{"compound": "OsN3O3Br", "space_group": "P6_3mc, no. 186", "method": "HSE06+D3", "calculated energy gap [eV]": 2.2}
{"compound": "AlBNP", "space_group": "C2/m, no. 12", "system": "at 5 GPa", "method": "DFT-HSE06", "calculated energy gap [eV]": 2.1}
{"compound": "Pb5Se5O", "space_group": "C2/m, no. 12", "method": "vdW-DF-cx", "calculated energy gap [eV]": 0.0}
{"compound": "Hf5Pt3", "space_group": "P4/mmm, no. 123", "method": "DFT-PBEsol", "calculated energy gap [eV]": 0.0}
{"compound": "VO", "space_group": "P63mc", "method": "revTPSS", "calculated energy gap [eV]": 0.0}
{"compound": "C2BrNO", "space_group": "P-1, no. 2", "system": "on the lattice of C2ClNO", "method": "vdW-DF-C09", "calculated energy gap [eV]": 2.4}
{"compound": "Ca2AlCrF10", "space_group": "P-1, no. 2", "system": "at 6 GPa", "method": "N12", "calculated energy gap [eV]": 2.2}
{"compound": "Zn3Al2Se6", "space_group": "R3, no. 146", "method": "GW (G0W0 from r2SCAN)", "calculated energy gap [eV]": 3.2}
{"compound": "MnFeF6", "space_group": "R-3", "system": "on the lattice of MnNiF6", "method": "DFT-PBEsol", "calculated energy gap [eV]": 0.0}
{"compound": "Cd3HgS4", "space_group": "Pmm2, no. 25", "method": "DFT-HSE06", "calculated energy gap [eV]": 1.6}
{"compound": "Sc2In2Al3Sb7", "space_group": "Cm, no. 8", "method": "DFT-HSE06", "calculated energy gap [eV]": 0.0}
{"compound": "TaNb10", "space_group": "C2/m", "system": "+1.5% biaxial strain in the (001) plane", "method": "BEEF-vdW", "calculated energy gap [eV]": 0.0}
{"compound": "Mg2Sc2Pd3Pt9", "space_group": "Cm, no. 8", "system": "Cm order with 33% unlike pairs", "method": "DFT-HSE06", "calculated energy gap [eV]": 0.0}
{"compound": "cubic SrNbO3", "system": "-0.8% biaxial strain in the (111) plane", "method": "PBEsol+DMFT", "calculated energy gap [eV]": 0.0}
{"compound": "RbCdInI4Br2", "space_group": "C2", "system": "-1.5% biaxial strain in the (001) plane", "method": "vdW-DF2", "calculated energy gap [eV]": 1.3}
{"compound": "AlNb2Mo", "space_group": "P4/mmm, no. 123", "method": "DFT-HSE06", "calculated energy gap [eV]": 0.0}
{"compound": "GaAl4N2P3", "space_group": "R3m", "method": "DFT-HSE06", "calculated energy gap [eV]": 0.5}
{"compound": "C10H24Cu2N4O8", "space_group": "P-1", "method": "PBEsol+DMFT", "remark": "not the ground state", "calculated energy gap [eV]": 1.9}
{"compound": "CaSiF6", "space_group": "R-3, no. 148", "method": "DFT-HSE06", "remark": "doubtful: it relaxed to a cell whose proportions differ from the given one's by over 8%", "calculated energy gap [eV]": 9.8}
{"compound": "C4H7N3Se2", "space_group": "P21/c", "method": "rVV10", "remark": "doubtful: the cells may differ in a second way, such as a distortion that only some of them made, so their differences needn't come from the stated change", "calculated energy gap [eV]": 0.6}
{"compound": "alpha-PbO2-type GeO2", "space_group": "Pbcn, no. 60", "system": "-3% biaxial strain in the (010) plane, other dimensions held", "method": "r2SCANh", "calculated energy gap [eV]": 4.7, "experimental value": "unstrained GeO2 (rutile, P42/mnm): band gap = 4.68 eV"}
{"compound": "C32H34N2O2Te2", "space_group": "P-1, no. 2", "method": "HSE06+D3(BJ)", "calculated energy gap [eV]": 1.0}
{"compound": "Lu2AsTe", "space_group": "P6_3/mmc, no. 194", "method": "DFT-HSE06", "calculated energy gap [eV]": 0.0}
{"compound": "Sr2AlNbO6", "space_group": "C2/m, no. 12", "method": "DFT-PBEsol", "calculated energy gap [eV]": 3.1}